Formula, Symmetry, System, Method, Result
CrAl4Si2, Cmcm, -, r2SCAN meta-GGA, "highest zone-centre vibrational wavenumber excluding the longitudinal-optical (LO) shift 474 cm⁻¹; lowest optic-mode frequency ω_opt,min -30 cm⁻¹"
YPt3B, P4mm, -, "phonons alone in r2SCAN, at 300 K", electronic mean free path ℓ at T = 300 K calculated with r²SCAN 26.2 nm
LiAlSi2N4, Pc, "wavelength: 193, thickness: 2000, diameter: 80, bias: 5, gap: HSE06, bands: semilocal", AMSET (on r2SCAN's bands), electron drift mobility in the photodiode 510.9 cm²/(V s); mobility μ_p of holes in the photodiode material 50.6 cm²/(V s)
Ba2AgBi, Fm-3m, -, r2SCAN+rVV10, volume per atom 36.3 Å³/atom